{"formula": "InVF6", "sg": "R-3", "xc": "r2SCAN+U", "spin splitting between the valence band edges [eV]": 3.45, "absolute difference between majority- and minority-spin CBM energies [eV]": 1.23}
{"formula": "BaLaAs2Se6", "sg": "#14", "xc": "DFT-HSE06", "calculated direct gap Eg^dir [eV]": 2.07, "calculated band gap in the presence of spin-orbit coupling [eV]": 1.73}
{"formula": "CuSeO4 (copper(II) selenate)", "sg": "#2", "xc": "r2SCAN+U", "distance between the nearest selenium and oxygen atoms [Å]": 1.64, "distance between the nearest copper and oxygen atoms [Å]": 1.91}
{"formula": "BaPt2Al3", "sg": "Cmcm", "xc": "DFT-r2SCAN", "44 component of the elastic stiffness tensor in Voigt notation [GPa]": 61.0, "55 component of the elastic stiffness tensor in Voigt notation [GPa]": 50.2, "66 component of the elastic stiffness tensor in Voigt notation [GPa]": 48.1}
{"formula": "MgP2O6 (magnesium metaphosphate)", "sg": "#15", "xc": "r2SCAN + spin-orbit coupling", "spin splitting of the valence band [meV]": 0.00, "linear-in-k valence-band spin-splitting parameter [eV Å]": 0.00, "energy separation of the spin-split conduction bands [meV]": 0.00, "conduction band spin splitting parameter αc [eV Å]": 0.00}
{"formula": "Li6Ce4F19", "sg": "I23", "xc": "r2SCAN+U", "E_form [eV/atom]": -3.86}
{"formula": "BaCaAg2Au2", "sg": "#164", "xc": "DFT-r2SCAN", "principal component of the electric field gradient at the barium site [×10²¹ V/m²]": -3.42, "η of the EFG at Ba": 0.00, "absolute value of eQV_zz/h at the barium nucleus [MHz]": 19.5, "frequency of the uppermost Ba NQR line [MHz]": 9.75, "principal component of the electric field gradient at the calcium site [×10²¹ V/m²]": 1.35, "η of the EFG at Ca": 0.00}
{"formula": "chalcopyrite ZnSiSb2", "xc": "r2SCAN+rVV10", "shear modulus [GPa]": 35.1, "Young's modulus [GPa]": 88.1, "Poisson's ratio (μ)": 0.25, "density [g/cm3]": 5.16, "bulk modulus (K) [GPa]": 59.6, "AU": 0.49}
{"formula": "Ag9Zn2Sn", "sg": "#123", "xc": "DFT-r2SCAN", "bare intraband plasma frequency ħω_p [eV]": 6.79, "minimum unscreened ħω_p over polarizations [eV]": 5.46, "Q_LSP (−ε′/ε″) at 633 nm": 3.0, "fraction of incident sunlight absorbed by an opaque specimen [%]": 16, "luminous transmittance of a 10 nm thick film [%]": 40, "spectral extent of optical hyperbolicity [eV]": 0.00}
{"formula": "MgIr2Ga2", "sg": "#127", "xc": "DFT-r2SCAN", "distance between the nearest iridium and gallium atoms [Å]": 2.52, "distance between the nearest magnesium and gallium atoms [Å]": 2.82}
{"formula": "Zr4AuIn3", "sg": "#123", "xc": "DFT-r2SCAN", "distance between the nearest zirconium and gold atoms [Å]": 2.97, "nearest-neighbour In–In distance [Å]": 3.14, "distance between the nearest zirconium and indium atoms [Å]": 3.14}
{"formula": "MgNi6As3P", "sg": "#187", "xc": "DFT-r2SCAN", "bulk resistivity times mean free path along the axis where the product is largest [×10⁻¹⁶ Ω m²]": 17.2}
{"formula": "CaLa2Ag2Al7", "sg": "#166", "xc": "DFT-r2SCAN", "distance between the nearest silver and aluminum atoms [Å]": 2.69, "nearest-neighbour Al–Al distance [Å]": 2.78, "distance between the nearest calcium and silver atoms [Å]": 3.28, "distance between the nearest lanthanum and aluminum atoms [Å]": 3.30}
{"formula": "Li3LaCe2S6", "sg": "#12", "xc": "DFT-r2SCAN", "electron DOS mass mde [m0]": 1.1, "conduction band effective density of states Nc at 300 K [cm⁻³]": 2.9e+19, "energy offset of the next same-spin conduction band [eV]": 0.15, "absolute energy difference between the majority- and minority-spin conduction band edges [eV]": 0.13, "effective mass of holes [m0]": 38, "hole density-of-states effective mass [m0]": 14}
{"formula": "Cs2NiP2", "sg": "#63", "xc": "r2SCAN+rVV10", "V/N [Å3/atom]": 29.1}
{"formula": "Sr3Ag3Ga8", "sg": "#71", "xc": "DFT-r2SCAN", "ε2 at 3 eV excluding the intraband (Drude) term": 17, "ε2 at 5 eV excluding the intraband (Drude) term": 4.4}
{"formula": "Ca5Mg4In", "sg": "#123", "xc": "DFT-r2SCAN", "bulk resistivity times mean free path along the axis where the product is largest [×10⁻¹⁶ Ω m²]": 15.4}
{"formula": "PdInBi", "sg": "#216", "xc": "DFT-HSE06", "calculated E_gap [eV]": 0.00}
{"formula": "PbCl2-type barium bromochloride", "sg": "#62", "xc": "r2SCAN+rVV10", "electron DOS mass mde [m0]": 0.87, "conduction band effective density of states Nc at 300 K [cm⁻³]": 2e+19, "energy difference between the first and second conduction bands [eV]": 0.31, "effective mass of holes [m0]": 2.6, "hole density-of-states effective mass [m0]": 10, "Nv at 300 K [cm⁻³]": 8.2e+20}
{"formula": "Zr6NiSn2", "sg": "#189", "xc": "DFT-r2SCAN", "bare intraband plasma frequency ħω_p [eV]": 3.66, "minimum unscreened ħω_p over polarizations [eV]": 2.09, "lowest-energy plasmon [eV]": 16.23, "fraction of incident sunlight absorbed by an opaque specimen [%]": 45, "luminous transmittance of a 10 nm thick film [%]": 28, "spectral extent of optical hyperbolicity [eV]": 0.00}
{"formula": "Ca6Zn5Si", "sg": "#65", "xc": "DFT-r2SCAN", "V/N [Å3/atom]": 24.1}
{"formula": "Li2ScGaBr6", "sg": "#146", "xc": "r2SCAN+rVV10", "energy spacing of the two uppermost valence bands [eV]": 1.14}
{"formula": "BiAlTaO6", "sg": "#149", "xc": "DFT-r2SCAN", "position of the reflectivity dip [nm]": 570, "reflectance at the local minimum of the reflection spectrum [%]": 16}
{"formula": "TiCuAuAl", "sg": "#216", "xc": "DFT-r2SCAN", "density of electronic states at εF [per eV per atom]": 0.46}